Relaxed structures from a DFT study of a free-standing (001) film of 6 cation layers cut from monoclinic (P21/c) ZrO2; 2×1 cell, bare, doped with 1 Hf for Zr per 54 Å² cell

They can include metastable forms, forms that only their symmetry keeps from distorting, and reference structures, such as a clean host or a free molecule. Many lattices were held, and may come from another functional. Learned potentials proposed many of the starting structures, and made any amorphous part.

A film (1 Hf, 48 O and 23 Zr atoms), relaxed in r2SCAN+rVV10:
72
Lattice="10.2594 0 0 0 5.2336 0 0 0 29.3" pbc="T T F"
O 9.23 1.509 7
O 4.014 4.406 7.044
O 6.882 4.371 7.014
O 1.057 4.103 7.194
Zr 8.034 0.372 8.023
Zr 5.494 3.424 7.987
Zr 0.085 2.708 8.139
Zr 2.55 4.888 8.265
O 1.622 1.502 8.646
O 6.686 1.79 8.589
O 8.988 4.025 9.136
O 3.901 3.639 9.444
O 3.855 0.971 9.574
O 9.115 1.378 9.681
O 6.366 4.15 9.741
O 1.252 3.868 9.858
Zr 2.619 2.326 10.495
Zr 7.592 2.537 10.482
Zr 10 5.033 10.836
Zr 4.817 5.02 10.904
O 6.364 1.193 11.338
O 1.245 1.091 11.382
O 8.441 3.948 11.796
O 3.29 3.89 11.937
O 3.696 1.308 12.18
O 8.8 1.347 12.222
O 5.78 4.118 12.587
O 0.573 4.16 12.612
Zr 2.141 0.209 13.147
Zr 7.287 0.254 13.136
Zr 4.419 2.849 13.525
Zr 9.549 2.841 13.508
O 0.857 1.558 14.024
O 5.989 1.555 14.006
O 2.869 3.957 14.526
O 8.017 3.96 14.458
O 3.276 1.304 14.78
O 8.388 1.297 14.85
O 0.155 3.702 15.301
O 5.288 3.7 15.281
Zr 1.725 2.409 15.781
Zr 6.855 2.418 15.798
Zr 9.119 5.003 16.172
Zr 4.005 5.05 16.159
O 0.367 1.137 16.717
O 5.576 1.095 16.693
O 7.601 3.915 17.086
O 2.448 3.95 17.125
O 2.856 1.369 17.371
O 7.964 1.31 17.512
O 4.896 4.168 17.922
O 10.038 4.064 17.973
Zr 1.333 0.236 18.402
Zr 6.41 0.213 18.465
Zr 8.819 2.715 18.828
Zr 3.522 2.931 18.812
O 4.909 1.4 19.441
O 10.046 1.112 19.555
O 7.271 3.848 19.629
O 2.284 4.28 19.73
O 2.253 1.611 19.872
O 7.411 1.205 20.178
O 9.701 3.449 20.73
O 4.527 3.75 20.651
Zr 3.596 0.359 21.053
Hf 6.05 2.524 21.115
Zr 0.639 1.806 21.326
Zr 8.337 4.848 21.309
O 5.084 1.156 22.101
O 2.118 0.82 22.265
O 9.512 0.852 22.291
O 7.141 3.689 22.3

A film (1 Hf, 48 O and 23 Zr atoms), relaxed in r2SCAN+rVV10:
72
Lattice="10.2594 0 0 0 5.2336 0 0 0 29.3" pbc="T T F"
O 9.232 1.504 7.007
O 6.885 4.367 7.018
O 4.017 4.404 7.05
O 1.061 4.096 7.2
Zr 8.035 0.368 8.029
Zr 5.497 3.422 7.991
Zr 0.087 2.704 8.144
Zr 2.552 4.883 8.271
O 6.687 1.787 8.595
O 1.621 1.496 8.654
O 8.991 4.022 9.141
O 3.903 3.634 9.45
O 3.856 0.966 9.58
O 9.116 1.375 9.687
O 6.369 4.149 9.744
O 1.255 3.864 9.864
Zr 2.621 2.322 10.501
Zr 7.594 2.534 10.487
Zr 10.003 5.03 10.841
Zr 4.819 5.016 10.909
O 6.365 1.19 11.343
O 1.246 1.09 11.391
O 8.445 3.945 11.8
O 3.292 3.886 11.943
O 3.697 1.303 12.186
O 8.802 1.344 12.228
O 5.784 4.111 12.588
O 0.577 4.154 12.614
Zr 7.288 0.25 13.14
Zr 2.142 0.206 13.154
Zr 4.422 2.846 13.529
Zr 9.553 2.837 13.512
O 5.988 1.548 14.012
O 0.856 1.551 14.036
O 2.873 3.954 14.532
O 8.021 3.957 14.459
O 3.277 1.301 14.786
O 8.389 1.295 14.856
O 0.162 3.706 15.301
O 5.293 3.701 15.281
Zr 1.727 2.408 15.788
Zr 6.856 2.415 15.802
Zr 4.008 5.048 16.163
Zr 9.122 5.001 16.175
O 0.361 1.147 16.734
O 5.572 1.098 16.703
O 2.454 3.949 17.131
O 7.613 3.904 17.083
O 2.857 1.366 17.375
O 7.961 1.301 17.518
O 4.907 4.159 17.922
O 10.051 4.057 17.968
Zr 1.334 0.236 18.408
Zr 6.402 0.221 18.477
Zr 8.829 2.71 18.819
Zr 3.531 2.93 18.818
O 4.896 1.388 19.455
O 10.033 1.085 19.575
O 7.31 3.874 19.619
O 2.301 4.29 19.734
O 2.24 1.623 19.871
O 7.415 1.211 20.187
O 9.72 3.457 20.716
O 4.543 3.766 20.654
Zr 3.596 0.371 21.048
Zr 6.067 2.549 21.18
Hf 8.376 4.873 21.246
Zr 0.636 1.811 21.338
O 5.068 1.177 22.126
O 2.121 0.829 22.266
O 9.506 0.859 22.289
O 7.18 3.768 22.293

A film (1 Hf, 48 O and 23 Zr atoms), relaxed in r2SCAN+rVV10:
72
Lattice="10.2594 0 0 0 5.2336 0 0 0 29.3" pbc="T T F"
O 9.232 1.494 7
O 4.019 4.395 7.04
O 6.888 4.359 7.006
O 1.064 4.087 7.19
Zr 8.035 0.358 8.023
Zr 5.5 3.414 7.979
Zr 0.089 2.695 8.134
Zr 2.555 4.874 8.262
O 1.624 1.487 8.644
O 6.689 1.78 8.587
O 8.995 4.012 9.132
O 3.908 3.626 9.44
O 3.859 0.958 9.568
O 9.118 1.367 9.679
O 6.374 4.146 9.73
O 1.259 3.856 9.853
Zr 2.625 2.314 10.49
Zr 7.597 2.528 10.478
Zr 10.006 5.021 10.83
Zr 4.824 5.009 10.898
O 6.368 1.184 11.334
O 1.25 1.081 11.379
O 8.449 3.938 11.79
O 3.296 3.879 11.931
O 3.702 1.296 12.173
O 8.805 1.336 12.219
O 0.58 4.147 12.604
O 5.79 4.103 12.575
Zr 2.146 0.197 13.141
Zr 7.291 0.244 13.131
Zr 4.427 2.839 13.517
Zr 9.555 2.83 13.503
O 0.861 1.545 14.022
O 5.992 1.542 14.004
O 2.877 3.946 14.519
O 8.024 3.951 14.451
O 3.282 1.294 14.771
O 8.392 1.29 14.847
O 0.164 3.698 15.292
O 5.298 3.697 15.268
Zr 1.732 2.403 15.773
Zr 6.86 2.41 15.795
Zr 4.014 5.044 16.15
Zr 9.124 4.995 16.165
O 0.366 1.139 16.717
O 5.577 1.095 16.695
O 2.457 3.946 17.116
O 7.61 3.906 17.076
O 2.859 1.363 17.359
O 7.969 1.3 17.511
O 4.913 4.153 17.906
O 10.05 4.055 17.963
Zr 1.329 0.237 18.392
Zr 6.415 0.211 18.467
Zr 8.828 2.708 18.827
Zr 3.535 2.928 18.794
O 4.881 1.37 19.442
O 10.046 1.087 19.571
O 7.301 3.864 19.616
O 2.317 4.299 19.714
O 2.256 1.625 19.855
O 7.41 1.216 20.17
O 4.543 3.776 20.637
O 9.727 3.449 20.713
Hf 3.598 0.362 20.985
Zr 6.051 2.536 21.167
Zr 0.659 1.801 21.334
Zr 8.374 4.866 21.279
O 5.05 1.162 22.096
O 2.129 0.787 22.227
O 9.514 0.872 22.297
O 7.174 3.733 22.3

A film (1 Hf, 48 O and 23 Zr atoms), relaxed in r2SCAN+rVV10:
72
Lattice="10.2594 0 0 0 5.2336 0 0 0 29.3" pbc="T T F"
O 9.245 1.492 7.002
O 4.027 4.389 7.047
O 6.896 4.354 7.015
O 1.07 4.088 7.196
Zr 8.048 0.355 8.024
Zr 5.509 3.408 7.988
Zr 0.099 2.692 8.14
Zr 2.563 4.871 8.267
O 1.635 1.487 8.648
O 6.701 1.774 8.59
O 9.001 4.008 9.138
O 3.915 3.622 9.447
O 3.868 0.954 9.574
O 9.129 1.361 9.681
O 6.38 4.135 9.741
O 1.266 3.852 9.86
Zr 2.632 2.309 10.496
Zr 7.606 2.521 10.482
Zr 10.013 5.016 10.837
Zr 4.829 5.004 10.905
O 6.376 1.177 11.336
O 1.257 1.076 11.383
O 8.453 3.934 11.796
O 3.3 3.875 11.938
O 3.708 1.293 12.179
O 8.811 1.333 12.22
O 0.584 4.143 12.612
O 5.791 4.102 12.586
Zr 2.151 0.194 13.146
Zr 7.297 0.24 13.133
Zr 4.429 2.835 13.525
Zr 9.558 2.825 13.507
O 0.865 1.54 14.026
O 5.998 1.54 14.004
O 2.877 3.942 14.528
O 8.025 3.946 14.456
O 3.285 1.289 14.776
O 8.398 1.283 14.845
O 0.163 3.687 15.299
O 5.296 3.687 15.28
Zr 1.733 2.395 15.779
Zr 6.863 2.402 15.794
Zr 4.01 5.037 16.159
Zr 9.128 4.99 16.17
O 0.376 1.123 16.723
O 5.578 1.083 16.69
O 2.442 3.948 17.128
O 7.618 3.893 17.083
O 2.855 1.352 17.363
O 7.968 1.294 17.501
O 4.901 4.152 17.92
O 10.056 4.059 17.97
Hf 1.335 0.223 18.385
Zr 6.41 0.21 18.464
Zr 8.822 2.708 18.812
Zr 3.521 2.921 18.808
O 4.895 1.373 19.439
O 10.055 1.092 19.534
O 7.289 3.86 19.617
O 2.279 4.269 19.726
O 2.244 1.587 19.836
O 7.424 1.214 20.159
O 9.713 3.442 20.707
O 4.513 3.727 20.656
Zr 3.597 0.35 21.027
Zr 6.059 2.526 21.156
Zr 0.656 1.814 21.296
Zr 8.366 4.861 21.276
O 5.099 1.123 22.097
O 2.144 0.857 22.249
O 9.535 0.858 22.27
O 7.171 3.725 22.298

A film (1 Hf, 48 O and 23 Zr atoms), relaxed in r2SCAN+rVV10:
72
Lattice="10.2594 0 0 0 5.2336 0 0 0 29.3" pbc="T T F"
O 9.236 1.491 7.003
O 4.02 4.386 7.048
O 6.888 4.352 7.018
O 1.062 4.086 7.198
Zr 8.04 0.353 8.026
Zr 5.501 3.406 7.991
Zr 0.092 2.691 8.141
Zr 2.556 4.869 8.268
O 1.628 1.485 8.647
O 6.692 1.772 8.593
O 8.993 4.006 9.14
O 3.907 3.621 9.449
O 3.861 0.952 9.576
O 9.122 1.359 9.683
O 6.372 4.132 9.745
O 1.258 3.849 9.861
Zr 2.624 2.307 10.497
Zr 7.6 2.518 10.484
Zr 10.005 5.014 10.838
Zr 4.822 5.002 10.908
O 6.368 1.177 11.341
O 1.25 1.072 11.382
O 8.444 3.932 11.8
O 3.293 3.872 11.939
O 3.7 1.29 12.181
O 8.804 1.331 12.222
O 0.576 4.142 12.613
O 5.782 4.103 12.592
Zr 2.145 0.19 13.148
Zr 7.289 0.24 13.137
Zr 4.42 2.832 13.527
Zr 9.551 2.825 13.51
O 0.861 1.543 14.021
O 5.991 1.54 14.01
O 2.87 3.939 14.527
O 8.017 3.946 14.461
O 3.28 1.284 14.78
O 8.39 1.285 14.848
O 0.155 3.686 15.301
O 5.285 3.682 15.286
Zr 1.727 2.393 15.778
Zr 6.855 2.405 15.799
Zr 4.006 5.034 16.164
Zr 9.116 4.99 16.17
O 0.366 1.121 16.712
O 5.579 1.078 16.698
O 2.452 3.931 17.124
O 7.586 3.914 17.088
O 2.855 1.35 17.364
O 7.958 1.301 17.507
O 4.901 4.16 17.936
O 10.031 4.053 17.965
Zr 1.326 0.222 18.397
Hf 6.41 0.215 18.456
Zr 8.798 2.713 18.823
Zr 3.53 2.912 18.804
O 4.902 1.361 19.43
O 10.038 1.104 19.552
O 7.269 3.881 19.617
O 2.282 4.265 19.725
O 2.246 1.597 19.853
O 7.41 1.221 20.144
O 9.701 3.456 20.711
O 4.5 3.717 20.667
Zr 3.59 0.345 21.032
Zr 6.052 2.528 21.156
Zr 0.647 1.822 21.307
Zr 8.354 4.874 21.276
O 5.093 1.121 22.096
O 2.125 0.833 22.249
O 9.514 0.878 22.275
O 7.165 3.728 22.297

A film (1 Hf, 48 O and 23 Zr atoms), relaxed in r2SCAN+rVV10:
72
Lattice="10.2594 0 0 0 5.2336 0 0 0 29.3" pbc="T T F"
O 9.24 1.48 6.999
O 6.891 4.342 7.014
O 4.022 4.372 7.043
O 1.063 4.08 7.194
Zr 8.044 0.342 8.022
Zr 5.504 3.394 7.987
Zr 0.096 2.681 8.136
Zr 2.559 4.86 8.263
O 1.635 1.478 8.639
O 6.697 1.762 8.588
O 8.997 3.995 9.137
O 3.912 3.614 9.445
O 3.867 0.945 9.569
O 9.127 1.349 9.678
O 6.376 4.122 9.74
O 1.262 3.841 9.856
Zr 2.63 2.3 10.491
Zr 7.606 2.511 10.479
Zr 10.008 5.005 10.834
Zr 4.827 4.995 10.902
O 6.374 1.168 11.334
O 1.256 1.063 11.373
O 8.448 3.924 11.797
O 3.297 3.867 11.934
O 3.706 1.286 12.174
O 8.809 1.324 12.216
O 0.579 4.138 12.61
O 5.786 4.099 12.588
Zr 2.149 0.186 13.139
Zr 7.292 0.236 13.132
Zr 4.425 2.828 13.523
Zr 9.554 2.818 13.505
O 0.868 1.542 14.009
O 5.997 1.54 14.001
O 2.872 3.937 14.524
O 8.017 3.939 14.459
O 3.284 1.282 14.771
O 8.394 1.277 14.842
O 0.154 3.675 15.299
O 5.289 3.683 15.282
Zr 1.731 2.389 15.771
Zr 6.865 2.407 15.791
Zr 4.005 5.034 16.155
Zr 9.12 4.982 16.168
O 0.38 1.099 16.687
O 5.578 1.085 16.682
O 2.446 3.935 17.121
O 7.598 3.904 17.093
O 2.857 1.355 17.36
O 7.972 1.321 17.505
O 4.892 4.169 17.929
O 10.026 4.048 17.97
Zr 1.315 0.225 18.388
Zr 6.404 0.231 18.456
Hf 8.781 2.726 18.832
Zr 3.516 2.927 18.802
O 4.891 1.39 19.439
O 10.034 1.147 19.519
O 7.271 3.892 19.623
O 2.268 4.271 19.732
O 2.241 1.601 19.84
O 7.426 1.259 20.149
O 9.685 3.474 20.695
O 4.499 3.742 20.665
Zr 3.589 0.369 21.03
Zr 6.048 2.553 21.16
Zr 0.652 1.857 21.282
Zr 8.352 4.896 21.276
O 5.098 1.137 22.094
O 2.134 0.891 22.246
O 9.537 0.89 22.255
O 7.16 3.756 22.301

A film (1 Hf, 48 O and 23 Zr atoms), relaxed in r2SCAN+rVV10:
72
Lattice="10.2594 0 0 0 5.2336 0 0 0 29.3" pbc="T T F"
O 9.247 1.494 7.002
O 6.898 4.354 7.018
O 4.029 4.389 7.05
O 1.07 4.093 7.199
Zr 8.052 0.355 8.024
Zr 5.511 3.407 7.991
Zr 0.103 2.694 8.14
Zr 2.565 4.874 8.27
O 1.642 1.492 8.645
O 6.704 1.773 8.59
O 9.003 4.008 9.141
O 3.917 3.624 9.45
O 3.869 0.954 9.582
O 9.134 1.362 9.681
O 6.38 4.129 9.747
O 1.268 3.855 9.862
Zr 2.637 2.314 10.5
Zr 7.61 2.519 10.483
Zr 10.013 5.017 10.839
Zr 4.833 5.001 10.91
O 6.382 1.168 11.332
O 1.262 1.076 11.381
O 8.452 3.935 11.799
O 3.305 3.875 11.948
O 3.717 1.309 12.187
O 8.811 1.335 12.221
O 5.781 4.1 12.598
O 0.585 4.15 12.613
Zr 2.155 0.204 13.145
Zr 7.287 0.247 13.135
Hf 4.42 2.841 13.531
Zr 9.556 2.833 13.506
O 0.868 1.55 14.024
O 5.991 1.559 13.992
O 2.882 3.953 14.52
O 8.024 3.954 14.457
O 3.296 1.313 14.77
O 8.39 1.292 14.844
O 0.163 3.7 15.296
O 5.285 3.689 15.272
Zr 1.734 2.41 15.776
Zr 6.86 2.418 15.789
Zr 9.124 5.001 16.166
Zr 4.013 5.05 16.152
O 0.371 1.14 16.713
O 5.581 1.095 16.686
O 7.608 3.91 17.079
O 2.455 3.953 17.12
O 2.862 1.369 17.36
O 7.969 1.31 17.504
O 4.906 4.168 17.916
O 10.045 4.066 17.963
Zr 1.332 0.24 18.395
Zr 6.411 0.227 18.463
Zr 8.814 2.722 18.818
Zr 3.531 2.935 18.803
O 4.897 1.392 19.439
O 10.042 1.11 19.559
O 7.293 3.883 19.619
O 2.294 4.29 19.725
O 2.247 1.622 19.851
O 7.421 1.237 20.163
O 9.722 3.471 20.71
O 4.528 3.758 20.652
Zr 3.6 0.375 21.031
Zr 6.064 2.553 21.161
Zr 0.655 1.839 21.311
Zr 8.376 4.892 21.276
O 5.094 1.156 22.103
O 2.138 0.861 22.253
O 9.528 0.892 22.285
O 7.179 3.754 22.298
